reaction AlCpCl* → Al(Cp)* + Cl* on Al-terminated γ-TiAl(110) by RPBE//rev-vdW-DF2 -> forward barrier Ea,fwd, referenced to the adsorbed reactant 0.26 eV
Al on N's site in a stack of monoclinic HfO2(001) between TiN(111) electrodes, electrode surface layer at interface 1, local coordination 6×Ti, areal concentration 6.3×10¹³ cm⁻² by hybrid DFT (HSE06) (remark: one site in one model; the defect moves or rebonds away from this site; far spins add noise; a hybrid's energy for a metal is a doubtful reference; not checked against measurements) -> formation energy at the electrode's Fermi level (against fcc Al and N2 molecules) 5.79 eV
a rearranged form of fluorinated wurtzite ZnO(10-10), with F, after replacing 0.7 O per nm² by 2 F each, 1.34 nm² cell by r2SCAN+rVV10 (remark: a rebuilt layer, which a real surface needn't reach) -> highest occupied energy level in the top half of the slab with respect to vacuum -7.49 eV, E_LUMO − E_vac for the upper half of the slab -5.55 eV
SiOₓ (amorphous, x = 1.5, cell formula Si44O66), reaction Si-O + HF → Si-F + H-O of one molecule with one Si-O bond, for cleavage of one representative 1.63 Å bond between the attacked Si, bound to 3 O and 1 Si, and the leaving O, bridging 2 Si at 146° by r2SCAN+rVV10 (remark: not checked against measurements; the glass is a bond-switching model) -> energy of the unreacted molecule adjacent to the bond vs. the isolated molecule and guest-free glass -0.43 eV
bixbyite diindium trioxide, substitutional Ti on the In site, indium site of C2 point symmetry, charge q = +1, scattering from mobile carriers omitted by PBEsol (partly with r2SCAN force constants) + T-matrix and Boltzmann transport (remark: the same calculation in r2SCAN missed its lab check on dopants that give free carriers; the defect's scattering is probably a little low) -> phonon thermal conductivity at 300 K and a defect density of 1 × 10¹⁷ cm⁻³ 12.8 W/(m K), lattice component of the thermal conductivity at 300 K with 1 × 10¹⁸ defects per cm³ 12.8 W/(m K), κL at 300 K with 1 × 10¹⁹ defects/cm³ 12.7 W/(m K), phononic thermal conductivity at 300 K with 1 × 10²⁰ defects per cubic centimeter 12.0 W/(m K), κL at 300 K with 1 × 10²¹ defects/cm³ 8.97 W/(m K)
B-doped anatase TiO2 with 2 B substituting for Ti and 1 oxygen vacancy per 12 formula units, most stable of the configurations tested, unstressed P1 structure, axes as in ideal anatase with a ≤ b, single-domain constant-strain values at 0 K by r2SCAN+rVV10 with PBEsol's Born charges and ε∞ (remark: this method missed its lab check) -> secant permittivity along b between ±1 MV/cm 34.6, b-axis polarization induced by an electric field of 1 MV/cm 2.98 μC/cm2, b-axis energy storage density (ESD) at 1 MV/cm 1.48 J/cm³
a free-standing (001) film of 6 cation layers cut from monoclinic (P21/c) HfO2, with 2 H2O taken up on each face per 26 Å² cell by PBEsol on r2SCAN+rVV10 geometries (remark: not checked against measurements; sensitive to the arrangement of H) -> absolute value of the vacuum-level discontinuity across the film 0.01 eV
free-standing ZrO2 slab (parent phase: polar orthorhombic Pca21, orientation: (010), cation layers: 2), polar along c, both faces bare by PBEsol on r2SCAN+rVV10 geometries (remark: not checked against measurements) -> bulk energy difference ΔE, parent phase minus monoclinic (P21/c) phase 52.3 meV per cation
bare Ru(0001), (1-ethyl-1,4-cyclohexadiene)(ethylbenzene)ruthenium adsorbed on a full inhibitor layer of ethanol (bound by EtOH → C2H5O* + ½ H2; 5.7 per nm²), less one molecule per cell,, 1.57 nm² cell by transition-state theory on r2SCAN+rVV10 (remark: not checked against measurements; the inhibitors move aside, over an unknown barrier; with estimated vibrations) -> decadic logarithm of the molecular desorption rate constant in s⁻¹ at 150 °C 12.6
a-In-Ga-O (cation ratio In:Ga = 3:1), O atom (bonded to 4 In; 2.70 Å from the defect) at an O vacancy (charge +2; the missing O was bonded to 3 In; nearest metals In at 2.3 Å, In at 2.5 Å, In at 2.6 Å, In at 2.6 Å and Ga at 3.5 Å) by DFT (r2SCAN) (remark: not checked against measurements; a learned potential made the glass; without the cell's charged background, about 0.2 eV higher per unit of positive charge; with the core hole its sign may differ) -> initial-state ΔBE(O 1s) vs. the O mean in the defect-free film 0.49 eV, defect-induced initial-state shift in the O 1s binding energy of the same atom 0.12 eV
diamond (carbon), K interstitial defect by DFT (r2SCAN) (remark: this charge state isn't settled) -> Bader charge of the K atom in charge state -1 0.48 e, Bader charge of the K atom in charge state -2 0.48 e
single gas-phase pair of neutral V and Te atoms, head-on impact, CM-frame energies, lowest electronic state obtained by scalar-relativistic LDA (remark: not checked against measurements) -> classical turning point at 1000 eV 0.611 Å, classical turning point at 3000 eV 0.4298 Å
gaseous SnF4(SMe2), name: (dimethyl sulfide)tetrafluorotin by ωB97M-V without VV10//ωB97X-D3(BJ) -> magnitude of the dipole moment 7.09 D
hexagonal wurtzite AlN with a cation-site Ca fraction of 2.08% and an anion-site O fraction of 2.08%, cell and ions relaxed to zero stress, single Al47CaN47O SQS cell by DFT (r2SCAN) -> √(C33^D/ρ) 10.98 km/s
hydrolysis of the Si–N bond in the SiCN cluster model Si(CH2SiH3)(OH)2-NHSiH3 by H2O in aqueous solution, associative reaction in pure water with 3 more waters included explicitly, alternative to the lowest route found by r2SCAN-D4/SMD//B3LYP-D4 (remark: this method missed its lab check; ωB97M-V's Si-N barriers are far below those from measured etch rates) -> overall free-energy barrier ΔG‡ (25 °C, largest climb from the reactants or any earlier minimum) 83.0 kJ mol⁻¹
gaseous Si(vinyl)Cl2, name: dichloro(vinyl)silicon by ωB97M-V without VV10//ωB97X-D3(BJ) (remark: not checked against measurements) -> α_iso (static, electronic) 12.3 Å^3
Ir(110)-(1×2), with missing rows by DFT-PBEsol -> workfunction 5.29 eV
zinc-blende gallium monoarsenide, substitutional Cr on the Ga site, N↑ − N↓ equivalent to 2 μB at q = +1 and 3 μB at q = 0 by DFT (r2SCAN) (remark: may be a broken-symmetry spin state; such energies were too low in their lab check) -> vertical emission energy for radiative electron capture at charge state +1 0.70 eV, vertical absorption energy for exciting a valence band electron to the defect at charge +1 0.26 eV
reaction CNH2* → NH2* + C* on the Si-terminated tetragonal WSi2(112) surface by optB88-vdW//rev-vdW-DF2 (remark: the same calculation in rev-vdW-DF2 missed its lab check; the surface itself rearranges) -> forward barrier Ea,fwd, referenced to the adsorbed reactant 0.89 eV
an N vacancy near the interface of SiO2 on GaN(1-100), 0.5 Å into the GaN from interface 1, total charge +1, reaction: the N vacancy + H2 → 2 H on its cations by hybrid DFT (HSE06) (remark: one path at one site in one model; may include a change elsewhere in the stack; the reactants have a lower arrangement; the start differs between HSE06 and r2SCAN; not checked against measurements) -> forward activation energy 0.33 eV, reaction energy -1.23 eV
CH2C(CH2)NH2* decomposition to CH2C(CH)NH2* + H* over Mo/N-terminated β-Mo2N(001) by optB88-vdW//rev-vdW-DF2 (remark: the same calculation in rev-vdW-DF2 missed its lab check; the program warned about an electronic state) -> forward barrier Ea,fwd, referenced to the adsorbed reactant 0.55 eV
GaN(0001), with OH on three in four of the top Ga atoms and H2O on the rest, after adsorbing 1.9 HCl per nm², 1.05 nm² cell by r2SCAN+rVV10 (remark: a rebuilt layer, which a real surface needn't reach; the polar slab has an unscreened field; the starting surface has a lower form) -> mean QTAIM (Bader) atomic charge in the starting surface, surface Ga subsequently bonded to 1 added Cl 1.74 e, ⟨q_Bader⟩ after modification, surface Ga coordinated by 1 added Cl 1.67 e, mean d(Ga–N) of intact back bonds, pre-modification, surface Ga receiving 1 added Cl 1.948 Å, mean bond distance from surface Ga carrying 1 added Cl to its back-bonded N neighbors, intact bonds, after modification 1.936 Å
Co at the Σ5 (210)[001] symmetric tilt grain boundary in fcc Rh, substituting for Rh, 1.24 solute atoms per nm² by DFT (r2SCAN) -> min. Co-Rh interatomic distance, d_min 2.32 Å, Bader charge on the cobalt solute 0.45 e, extra boundary-normal displacement of the grains compared with the clean boundary (positive = expansion) -0.04 Å, Co solute magnetic moment 2.14 μ_B
CH3C(O)CC(CH3)O adsorbed on CsCl-type RuSi(110) with Ru/Si termination by rev-vdW-DF2 -> d_min(O–Si), adsorbate O to surface Si 1.78 Å, d_min(C–Ru), adsorbate C to surface Ru 2.14 Å, max. C-C bond length (adsorbate) 1.50 Å, internal C-O bond length of the adsorbate 1.32 Å
(10-11) twin boundary in WC-type TaN by DFT (r2SCAN) -> largest cavity radius, center to nearest nucleus 2.07 Å
Pca2₁ HfO2 with 18.8% Sb on cation sites, compensated by vacancies on 4.69% of O sites, cell and ions relaxed to zero stress, single Hf26Sb6O61 SQS cell by hybrid DFT (HSE06) -> mean static k value at fixed strain 23.9, static relative permittivity εr along the long axis a at constant strain 21.7, static relative permittivity εr along the b axis at constant strain 24.7, ε33^S (static, polar axis c) 25.2
two-dimensional SnTe monolayer with the SnS-type lattice, in a form with the polar displacement along the diagonal, on its own relaxed lattice by DFT (r2SCAN) (remark: not checked against measurements) -> relative energy (polar phase set to zero) 7.56 meV per 4-atom cell
gas-phase reaction SiF3(NHEt) → SiF3 + NHEt by a collision-limit estimate on r2SCAN-D4//PBE0-D3(BJ) (remark: not checked against measurements) -> upper bound on log10(k∞/s⁻¹) at 200 °C -29.2, upper bound on log10(k∞/s⁻¹) at 300 °C -20.7, upper bound on log10(k∞/s⁻¹) at 400 °C -14.8
a shorted capacitor of tetragonal (P4mm) PbTiO3 (001) between RuO2-ended SrRuO3(001) electrodes, 21 cation planes thick, ending in PbO, cubic perovskite SrRuO3 strained to fit the film, abrupt single-domain model by r2SCAN+rVV10 (remark: not checked against measurements; carriers spilled into the film in r2SCAN+rVV10, so barriers and fields reflect a pinned band edge, not the interface) -> internal electric field along the film normal (positive along the polarization) -3.4 MV/cm
amorphous In-Ga-Zn-O (In:Ga:Zn = 1:3:2), In atom (with a share of the trapped electrons; neighbours O at 2.14, 2.20 and 2.23 Å; nearest metal Ga at 2.60 Å; 2.33 Å from the defect) at an O vacancy holding one H (charge -1; as H on metal; the missing O was bonded to 1 In, 1 Ga and 1 Zn; nearest metals Zn at 1.8 Å, In at 2.3 Å, Ga at 2.8 Å, Zn at 3.2 Å and Ga at 3.5 Å) by HSE06 on r2SCAN geometries (remark: such values missed their lab check, which had only other elements; a learned potential made the glass; metals trap two of the electrons, and in HSE06 such forms are almost never as stable as charge +1; includes a lasting rearrangement of the glass) -> C_Q(¹¹⁵In) -499 MHz, asymmetry parameter of the nuclear quadrupole interaction 0.04
the gas-phase dissociation Pd(allyl)2⁻ → Pd(allyl) + allyl⁻ by ωB97M-V//ωB97X-D3(BJ) (remark: not checked against measurements; the ion is at best metastable) -> energy of dissociation at 0 K 2.32 eV
clean AlN(10-10), surface Al atom (bonded to 3 N, and to O of the adsorbate; level with the adsorbate-free surface's top heavy atom) beside intact adsorbed CO2, surface coverage 1.08 nm⁻² by r2SCAN ΔSCF on r2SCAN+rVV10 geometries (remark: its lab check passed, but had no case like this; its calibration, in a metal, may not carry over) -> Al 2p3/2 XPS binding energy referred to the vacuum level of the surface before adsorption and calibrated to a single measured peak 79.14 eV